Computed values

AuNiS2 (space group C2/c) was studied in MACE-MPA-0 (machine-learned potential), where its lowest ω_opt(Γ) (< 0 if imaginary) equals 46.17 cm⁻¹.
USb2O6 (space group P-3m1, trigonal) was studied in PBEsol, where its lowest ω_opt(Γ) (< 0 if imaginary) equals -57.64 cm⁻¹.
Within PET-MAD-S 1.6 (machine-learned potential), CsCl-type RuHf ([111] axis strained uniaxially by +3%) is found to have a lowest ω_opt(Γ) (< 0 if imaginary) of 141.1 cm⁻¹.
Ti2CrIr2NiGa2 (space group P-4m2) was studied in PET-OMat-S (machine-learned potential), where its lowest ω_opt(Γ) (< 0 if imaginary) equals 82.77 cm⁻¹.